We ran PET-OMat-S (machine-learned potential) on beryllium oxide (F$\bar{4}$3m, #216) (+1.6% (111) biaxial strain, out-of-plane dimension fixed) and found that its strain energy per atom is 6.078 meV per atom and its average in-plane stress (σ$_{xx}$ + σ$_{yy}$)/2 (tensile > 0) is 8.212 GPa.
When Ga$_{3}$Al$_{2}$AsSb$_{4}$ (Cm, #8) (-1% equibiaxial strain in (001)) is calculated with PBEsol, the strain energy per atom is 1.841 meV per atom and the average in-plane stress (σ$_{xx}$ + σ$_{yy}$)/2 (tensile > 0) is -1.028 GPa.
We ran EAM (force field) on AgPd (P3m1, #156) (-1.2% equibiaxial strain in (11$\bar{2}$0)) and found that its strain energy per atom is 2.463 meV per atom and its average in-plane stress (σ$_{xx}$ + σ$_{yy}$)/2 (tensile > 0) is -2.064 GPa.
When MgZnO2 (Pmc21) (-1.6% uniaxial strain along [100]) is calculated with rigid-ion Morse (force field), the strain energy per atom is 0.907 meV per atom and the longitudinal stress in uniaxial tension (+) or compression (−) is -1.547 GPa.
When Li$_{2}$TaNbO$_{6}$ (R3, #146) (+1% equibiaxial strain in (0001)) is calculated with PBE, the strain energy per atom is 1.910 meV per atom and the average in-plane stress (σ$_{xx}$ + σ$_{yy}$)/2 (tensile > 0) is 3.014 GPa.
When a freestanding sheet of In$_{3}$Al$_{2}$GaSe$_{6}$ (uniaxially strained by +2.25% along a shortest lattice vector, transverse dimensions unchanged) is calculated with PBE, the strain energy per atom is 2.852 meV per atom and the uniaxial stress as force per unit width (positive for tension) is 1.229 N/m.
When B3 zinc oxide (-1.5% (111) biaxial strain, out-of-plane dimension fixed) is calculated with LDA+U, the strain energy per atom is 6.632 meV per atom and the average in-plane stress (σ$_{xx}$ + σ$_{yy}$)/2 (tensile > 0) is -6.188 GPa.
When Li$_{2}$Ni$_{3}$Ga (R$\bar{3}$m, #166) (+2% equibiaxial strain in (10$\bar{1}$0)) is calculated with PET-OMat-S (machine-learned potential), the strain energy per atom is 5.766 meV per atom and the average in-plane stress (σ$_{xx}$ + σ$_{yy}$)/2 (tensile > 0) is 3.447 GPa.
When Sc7AlN8 (C2/m) (-1.2% uniaxial strain along [100]) is calculated with SevenNet-0 (machine-learned potential), the strain energy per atom is 1.261 meV per atom and the longitudinal stress in uniaxial tension (+) or compression (−) is -3.067 GPa.
When PtNi$_{3}$ (Cmmm, #65) ([010], [100] shear strain component = +1.5%) is calculated with MEAM (force field), the strain energy per atom is 0.823 meV per atom and the shear stress σ$_{s}$ is 1.448 GPa.
When BaPbSn$_{2}$S$_{4}$ (C2/m, #12) (+0.5% equibiaxial strain in (010)) is calculated with PBEsol, the strain energy per atom is 0.324 meV per atom and the average in-plane stress (σ$_{xx}$ + σ$_{yy}$)/2 (tensile > 0) is 0.389 GPa.
When a freestanding sheet of MoSSe (+2.4% uniaxial strain along the shortest lattice vector) is calculated with GFN1-xTB (tight binding), the strain energy per atom is 4.101 meV per atom and the uniaxial stress as force per unit width (positive for tension) is 1.669 N/m.
When SnMoS$_{4}$ (P$\bar{6}$m2, #187) (-2% equibiaxial strain in (0001)) is calculated with PBE+D3(BJ), the strain energy per atom is 12.45 meV per atom and the average in-plane stress (σ$_{xx}$ + σ$_{yy}$)/2 (tensile > 0) is -5.166 GPa.
When gallium phosphide (R$\bar{3}$m, #166) (+2% equibiaxial strain in (11$\bar{2}$0)) is calculated with PBE, the strain energy per atom is 8.084 meV per atom and the average in-plane stress (σ$_{xx}$ + σ$_{yy}$)/2 (tensile > 0) is 3.135 GPa.
We ran GFN1-xTB (tight binding) on Ge$_{5}$Sn (I$\bar{4}$m2, #119) (uniaxial strain ε = -0.75% along [001]) and found that its strain energy per atom is 0.307 meV per atom and its longitudinal stress in uniaxial tension (+) or compression (−) is -0.435 GPa.
When thorium dodecaboride (Fm$\bar{3}$m, #225) (-1.2% equibiaxial strain in (111)) is calculated with CHGNet 0.3.0 (machine-learned potential), the strain energy per atom is 2.279 meV per atom and the average in-plane stress (σ$_{xx}$ + σ$_{yy}$)/2 (tensile > 0) is -3.864 GPa.
We ran PBE on Ta$_{2}$Nb$_{3}$N$_{5}$ (Cm, #8) (+1% equibiaxial strain in (001)) and found that its strain energy per atom is 4.558 meV per atom and its average in-plane stress (σ$_{xx}$ + σ$_{yy}$)/2 (tensile > 0) is 6.716 GPa.
When Bi$_{2}$Sb$_{2}$S$_{3}$Te$_{3}$ (R3m, #160) (+3% (001) biaxial strain, out-of-plane dimension fixed) is calculated with SevenNet-0+D3(BJ) (machine-learned potential), the strain energy per atom is 15.54 meV per atom and the average in-plane stress (σ$_{xx}$ + σ$_{yy}$)/2 (tensile > 0) is 2.724 GPa.
When wurtzite indium arsenide (+2% (0001) biaxial strain, out-of-plane dimension fixed) is calculated with GFN1-xTB (tight binding), the strain energy per atom is 7.926 meV per atom and the average in-plane stress (σ$_{xx}$ + σ$_{yy}$)/2 (tensile > 0) is 2.157 GPa.
We ran rigid-ion Morse (force field) on Sn$_{2}$GeSiO$_{8}$ (Pmmm, #47) ([010], [100] shear strain component = +1.5%) and found that its strain energy per atom is 1.159 meV per atom and its shear stress σ$_{s}$ is 2.378 GPa.
We ran RPBE on a sheet of SnPtS2Se2 (-1.2% biaxial strain in its plane) (remark: doubtful: it includes the strain energy of another functional's geometry) and found that its strain energy per atom is 8.348 meV per atom.
When Sn3SiO8 (R-3) (+2.4% biaxial strain in the (0001) plane) is calculated with rigid-ion Morse (force field), the strain energy per atom is 19.56 meV per atom and the average in-plane stress (σ$_{xx}$ + σ$_{yy}$)/2 (tensile > 0) is 12.08 GPa.
We ran MACE-MPA-0 (machine-learned potential) on TaNbO5 (Pm) (+3% uniaxial strain along [001], other dimensions held) (remark: doubtful) and found that its strain energy per atom is 11.54 meV per atom and its longitudinal stress in uniaxial tension (+) or compression (−) is 8.148 GPa.
When Si$_{2}$GeO$_{6}$ (C222, #21) (+3% (001) biaxial strain, out-of-plane dimension fixed) is calculated with SevenNet-0+D3(BJ) (machine-learned potential), the strain energy per atom is 19.67 meV per atom and the average in-plane stress (σ$_{xx}$ + σ$_{yy}$)/2 (tensile > 0) is 6.902 GPa.